HSE06 predicts that Cu2Se (space group Pn-3m) has a calculated smallest direct gap of 2.989 eV. When Cu2Se (fluorite, Fm-3m) is measured, the band gap is 1.2 eV (300 K, direct, uncertain).
LDA predicts that Co6TiSiGe5 (space group P6mm) (at 5 GPa) has a calculated band gap of 0.00 eV.
LDA gives MgZn2O3 (space group Cm) (Cm order with 39% unlike pairs) a density of 4.931 g/cm³, a mean distance to the nearest neighbour of 1.944 Å, a lattice constant a of 11.68 Å, a lattice constant b of 3.217 Å, a lattice constant c of 7.514 Å and a β of the conventional cell of 104.3 °.
PBE gives YMnAs (space group Cmcm) a lattice constant a of 4.090 Å, a lattice constant b of 7.505 Å and a lattice constant c of 15.54 Å.